cubic double perovskite Sr2CaWO6, n-type carriers by r2SCAN with spin–orbit coupling → maximum power factor per unit relaxation time (PF/τ) at 300 K 30 ×10¹⁰ W/(m K² s), maximum power factor per unit relaxation time (PF/τ) at 600 K 60 ×10¹⁰ W/(m K² s), maximum power factor per unit relaxation time (PF/τ) at 900 K 77 ×10¹⁰ W/(m K² s)
orthorhombic ZrGeTe4 (space group Cmc2_1), hole carriers by r2SCAN with spin–orbit coupling (remark: The undoped crystal's own electrons and holes change the coefficient by 10 μV/K or more up to 10¹⁹ per cm³ at 600 K and up to 10¹⁹ at 900 K, and the second set's often at heavier doping and lower temperature too. Those values, of which some even have their sign reversed, hang on the gap, and on giving electrons and holes the same relaxation time. r2SCAN usually makes a gap too narrow. HSE06 gives these bands a gap of 0.62 eV) → maximum power factor per unit relaxation time (PF/τ) at 300 K 5.7 ×10¹⁰ W/(m K² s), maximum power factor per unit relaxation time (PF/τ) at 600 K 14 ×10¹⁰ W/(m K² s), maximum power factor per unit relaxation time (PF/τ) at 900 K 22 ×10¹⁰ W/(m K² s)
Ca4BiAsO (space group I4mm), holes by r2SCAN with spin–orbit coupling → (S²σ/τ)_max at T = 600 K subject to abs(S) ≥ 100 μV/K 10 ×10¹⁰ W/(m K² s), (S²σ/τ)_max at T = 900 K subject to abs(S) ≥ 100 μV/K 20 ×10¹⁰ W/(m K² s)
rhombohedral CsAuF6 (space group R-3), hole carriers by HSE06 with spin–orbit coupling (remark: The holes are so heavy that they may hop rather than move in bands, which the calculation assumes) → maximum power factor per unit relaxation time (PF/τ) at 300 K 4.4 ×10¹⁰ W/(m K² s), maximum power factor per unit relaxation time (PF/τ) at 600 K 3.7 ×10¹⁰ W/(m K² s), maximum power factor per unit relaxation time (PF/τ) at 900 K 3.1 ×10¹⁰ W/(m K² s)
BaSr(O2)2 (space group C2/m), electrons by HSE06 with spin–orbit coupling → (S²σ/τ)_max at T = 300 K subject to abs(S) ≥ 100 μV/K 5.5 ×10¹⁰ W/(m K² s)
trigonal Pd3P2S8 (space group P-3m1), n-type carriers by r2SCAN with spin–orbit coupling → maximum power factor per unit relaxation time (PF/τ) at 300 K 12 ×10¹⁰ W/(m K² s), maximum power factor per unit relaxation time (PF/τ) at 600 K 23 ×10¹⁰ W/(m K² s), maximum power factor per unit relaxation time (PF/τ) at 900 K 36 ×10¹⁰ W/(m K² s)
monoclinic LiYSiO4 (space group P2_1/c), n-type carriers by r2SCAN with spin–orbit coupling → maximum power factor per unit relaxation time (PF/τ) at 300 K 3.2 ×10¹⁰ W/(m K² s), maximum power factor per unit relaxation time (PF/τ) at 600 K 8.4 ×10¹⁰ W/(m K² s), maximum power factor per unit relaxation time (PF/τ) at 900 K 13 ×10¹⁰ W/(m K² s)
orthorhombic SrYAgSe3 (space group Cmcm), hole carriers by HSE06 with spin–orbit coupling → (S²σ/τ)_max at T = 300 K subject to abs(S) ≥ 100 μV/K 5.0 ×10¹⁰ W/(m K² s)
Sc(IO3)3 (space group R-3), holes by r2SCAN with spin–orbit coupling (remark: The holes are so heavy that they may hop rather than move in bands, which the calculation assumes) → maximum power factor per unit relaxation time (PF/τ) at 300 K 9.6 ×10¹⁰ W/(m K² s), maximum power factor per unit relaxation time (PF/τ) at 600 K 14 ×10¹⁰ W/(m K² s), maximum power factor per unit relaxation time (PF/τ) at 900 K 14 ×10¹⁰ W/(m K² s)
rhombohedral Rb3(B12H12)Br (space group R-3m), n-type carriers by r2SCAN with spin–orbit coupling → maximum power factor per unit relaxation time (PF/τ) at 300 K 2.7 ×10¹⁰ W/(m K² s), maximum power factor per unit relaxation time (PF/τ) at 600 K 9.2 ×10¹⁰ W/(m K² s), maximum power factor per unit relaxation time (PF/τ) at 900 K 19 ×10¹⁰ W/(m K² s)
monoclinic LaBi3S6 (space group P2_1/m), n-type carriers by r2SCAN with spin–orbit coupling (remark: The undoped crystal's own electrons and holes change the coefficient by 10 μV/K or more up to 10¹⁸ per cm³ at 900 K, and the second set's often at heavier doping and lower temperature too. Those values hang on the gap, and on giving electrons and holes the same relaxation time. r2SCAN usually makes a gap too narrow. HSE06 gives these bands a gap of 1.32 eV) → maximum power factor per unit relaxation time (PF/τ) at 300 K 5.6 ×10¹⁰ W/(m K² s), maximum power factor per unit relaxation time (PF/τ) at 600 K 9.5 ×10¹⁰ W/(m K² s), maximum power factor per unit relaxation time (PF/τ) at 900 K 12 ×10¹⁰ W/(m K² s)
orthorhombic Lu3TaO7 (space group C222_1), hole carriers by r2SCAN with spin–orbit coupling → maximum power factor per unit relaxation time (PF/τ) at 300 K 11 ×10¹⁰ W/(m K² s), maximum power factor per unit relaxation time (PF/τ) at 600 K 21 ×10¹⁰ W/(m K² s), maximum power factor per unit relaxation time (PF/τ) at 900 K 24 ×10¹⁰ W/(m K² s)
orthorhombic HfSnS3 (space group Pnma), n-type carriers by HSE06 with spin–orbit coupling → maximum power factor per unit relaxation time (PF/τ) at 300 K 14 ×10¹⁰ W/(m K² s), maximum power factor per unit relaxation time (PF/τ) at 600 K 29 ×10¹⁰ W/(m K² s), maximum power factor per unit relaxation time (PF/τ) at 900 K 42 ×10¹⁰ W/(m K² s)
monoclinic BiCdSe2I (space group C2/m), n-type carriers by r2SCAN with spin–orbit coupling (remark: The undoped crystal's own electrons and holes change the coefficient by 10 μV/K or more up to 10¹⁸ per cm³ at 900 K, and the second set's often at heavier doping and lower temperature too. Those values hang on the gap, and on giving electrons and holes the same relaxation time. r2SCAN usually makes a gap too narrow. HSE06 gives these bands a gap of 1.58 eV) → maximum power factor per unit relaxation time (PF/τ) at 300 K 11 ×10¹⁰ W/(m K² s), maximum power factor per unit relaxation time (PF/τ) at 600 K 18 ×10¹⁰ W/(m K² s), maximum power factor per unit relaxation time (PF/τ) at 900 K 20 ×10¹⁰ W/(m K² s)
triclinic GaSe2 (space group P1), hole carriers by r2SCAN with spin–orbit coupling (remark: The undoped crystal's own electrons and holes change the coefficient by 10 μV/K or more up to 10¹⁸ per cm³ at 900 K, and the second set's often at heavier doping and lower temperature too. Those values hang on the gap, and on giving electrons and holes the same relaxation time. r2SCAN usually makes a gap too narrow. HSE06 gives these bands a gap of 1.57 eV) → maximum power factor per unit relaxation time (PF/τ) at 300 K 8.7 ×10¹⁰ W/(m K² s), maximum power factor per unit relaxation time (PF/τ) at 600 K 22 ×10¹⁰ W/(m K² s), maximum power factor per unit relaxation time (PF/τ) at 900 K 34 ×10¹⁰ W/(m K² s)
tetragonal Cd2GeSiP4 (space group I-4), hole carriers by r2SCAN with spin–orbit coupling → maximum power factor per unit relaxation time (PF/τ) at 300 K 18 ×10¹⁰ W/(m K² s), maximum power factor per unit relaxation time (PF/τ) at 600 K 49 ×10¹⁰ W/(m K² s), maximum power factor per unit relaxation time (PF/τ) at 900 K 72 ×10¹⁰ W/(m K² s)
wurtzite ZnS, hole carriers by HSE06 with spin–orbit coupling → (S²σ/τ)_max at T = 300 K subject to abs(S) ≥ 100 μV/K 9.2 ×10¹⁰ W/(m K² s)
monoclinic SrZrV2O8 (space group C2/m), hole carriers by r2SCAN with spin–orbit coupling → maximum power factor per unit relaxation time (PF/τ) at 300 K 8.9 ×10¹⁰ W/(m K² s), maximum power factor per unit relaxation time (PF/τ) at 600 K 23 ×10¹⁰ W/(m K² s), maximum power factor per unit relaxation time (PF/τ) at 900 K 28 ×10¹⁰ W/(m K² s)
monoclinic Ba2ScTaS6 (space group P2_1/c), hole carriers by r2SCAN with spin–orbit coupling (remark: The undoped crystal's own electrons and holes change the coefficient by 10 μV/K or more up to 10¹⁹ per cm³ at 900 K, and the second set's often at heavier doping and lower temperature too. Those values, of which some even have their sign reversed, hang on the gap, and on giving electrons and holes the same relaxation time. r2SCAN usually makes a gap too narrow. HSE06 gives these bands a gap of 1.47 eV) → maximum power factor per unit relaxation time (PF/τ) at 300 K 21 ×10¹⁰ W/(m K² s), maximum power factor per unit relaxation time (PF/τ) at 600 K 45 ×10¹⁰ W/(m K² s), maximum power factor per unit relaxation time (PF/τ) at 900 K 56 ×10¹⁰ W/(m K² s)
rhombohedral LiCa3SbO6 (space group R-3c), n-type carriers by HSE06 with spin–orbit coupling → maximum power factor per unit relaxation time (PF/τ) at 300 K 2.7 ×10¹⁰ W/(m K² s), maximum power factor per unit relaxation time (PF/τ) at 600 K 7.5 ×10¹⁰ W/(m K² s), maximum power factor per unit relaxation time (PF/τ) at 900 K 13 ×10¹⁰ W/(m K² s)
orthorhombic Ag2BiO3 (space group Pnn2), hole carriers by r2SCAN with spin–orbit coupling (remark: The undoped crystal's own electrons and holes change the coefficient by 10 μV/K or more up to 10¹⁹ per cm³ at 900 K, and the second set's often at heavier doping and lower temperature too. Those values hang on the gap, and on giving electrons and holes the same relaxation time. r2SCAN usually makes a gap too narrow. HSE06 gives these bands a gap of 1.50 eV) → (S²σ/τ)_max at T = 300 K subject to abs(S) ≥ 100 μV/K 4.6 ×10¹⁰ W/(m K² s)
alpha-Na2MgPb, n-type carriers by HSE06 with spin–orbit coupling → maximum power factor per unit relaxation time (PF/τ) at 300 K 11 ×10¹⁰ W/(m K² s), maximum power factor per unit relaxation time (PF/τ) at 600 K 33 ×10¹⁰ W/(m K² s), maximum power factor per unit relaxation time (PF/τ) at 900 K 59 ×10¹⁰ W/(m K² s)
SrCaSn2Te4 (space group P2/m), holes by r2SCAN with spin–orbit coupling → maximum power factor per unit relaxation time (PF/τ) at 300 K 5.1 ×10¹⁰ W/(m K² s), maximum power factor per unit relaxation time (PF/τ) at 600 K 14 ×10¹⁰ W/(m K² s), maximum power factor per unit relaxation time (PF/τ) at 900 K 23 ×10¹⁰ W/(m K² s)
monoclinic Cu3AsSeS3 (space group Cm), hole carriers by r2SCAN with spin–orbit coupling (remark: The undoped crystal's own electrons and holes change the coefficient by 10 μV/K or more up to 10²⁰ per cm³ at 300 K, up to 10²¹ at 600 K and up to 10²¹ at 900 K, and the second set's often at heavier doping and lower temperature too. Those values hang on the overlap, and on giving electrons and holes the same relaxation time. r2SCAN can close a real gap. HSE06 gives these bands a gap of 0.39 eV) → maximum power factor per unit relaxation time (PF/τ) at 300 K 13 ×10¹⁰ W/(m K² s), maximum power factor per unit relaxation time (PF/τ) at 600 K 39 ×10¹⁰ W/(m K² s), maximum power factor per unit relaxation time (PF/τ) at 900 K 54 ×10¹⁰ W/(m K² s)
α-GeTe, hole carriers by r2SCAN with spin–orbit coupling (remark: The undoped crystal's own electrons and holes change the coefficient by 10 μV/K or more up to 10¹⁸ per cm³ at 600 K and up to 10¹⁹ at 900 K, and the second set's often at heavier doping and lower temperature too. Those values hang on the gap, and on giving electrons and holes the same relaxation time. r2SCAN usually makes a gap too narrow. HSE06 gives these bands a gap of 0.61 eV) → maximum power factor per unit relaxation time (PF/τ) at 300 K 21 ×10¹⁰ W/(m K² s), maximum power factor per unit relaxation time (PF/τ) at 600 K 64 ×10¹⁰ W/(m K² s), maximum power factor per unit relaxation time (PF/τ) at 900 K 120 ×10¹⁰ W/(m K² s)
cubic CsCdCl3 (space group Pm-3m), electrons by HSE06 with spin–orbit coupling → maximum power factor per unit relaxation time (PF/τ) at 300 K 2.2 ×10¹⁰ W/(m K² s), maximum power factor per unit relaxation time (PF/τ) at 600 K 6.0 ×10¹⁰ W/(m K² s), maximum power factor per unit relaxation time (PF/τ) at 900 K 11 ×10¹⁰ W/(m K² s)
rhombohedral LuSF (space group R-3m), hole carriers by HSE06 with spin–orbit coupling → maximum power factor per unit relaxation time (PF/τ) at 300 K 6.7 ×10¹⁰ W/(m K² s), maximum power factor per unit relaxation time (PF/τ) at 600 K 20 ×10¹⁰ W/(m K² s), maximum power factor per unit relaxation time (PF/τ) at 900 K 33 ×10¹⁰ W/(m K² s)
BiCuO2 (space group P21/m), electrons by HSE06 with spin–orbit coupling → maximum power factor per unit relaxation time (PF/τ) at 300 K 4.3 ×10¹⁰ W/(m K² s), maximum power factor per unit relaxation time (PF/τ) at 600 K 15 ×10¹⁰ W/(m K² s), maximum power factor per unit relaxation time (PF/τ) at 900 K 28 ×10¹⁰ W/(m K² s)
orthorhombic MgZnPtO4 (space group Imma), n-type carriers by HSE06 with spin–orbit coupling → (S²σ/τ)_max at T = 300 K subject to abs(S) ≥ 100 μV/K 3.0 ×10¹⁰ W/(m K² s)
monoclinic GeS (space group P2_1/m), n-type carriers by HSE06 with spin–orbit coupling → maximum power factor per unit relaxation time (PF/τ) at 300 K 2.8 ×10¹⁰ W/(m K² s), maximum power factor per unit relaxation time (PF/τ) at 600 K 7.7 ×10¹⁰ W/(m K² s), maximum power factor per unit relaxation time (PF/τ) at 900 K 19 ×10¹⁰ W/(m K² s)
monoclinic SiAsS3 (space group C2/m), hole carriers by r2SCAN with spin–orbit coupling → maximum power factor per unit relaxation time (PF/τ) at 300 K 13 ×10¹⁰ W/(m K² s), maximum power factor per unit relaxation time (PF/τ) at 600 K 25 ×10¹⁰ W/(m K² s), maximum power factor per unit relaxation time (PF/τ) at 900 K 35 ×10¹⁰ W/(m K² s)
orthorhombic K2CdPb (space group Cmcm), n-type carriers by HSE06 with spin–orbit coupling → maximum power factor per unit relaxation time (PF/τ) at 300 K 10 ×10¹⁰ W/(m K² s), maximum power factor per unit relaxation time (PF/τ) at 600 K 28 ×10¹⁰ W/(m K² s), maximum power factor per unit relaxation time (PF/τ) at 900 K 45 ×10¹⁰ W/(m K² s)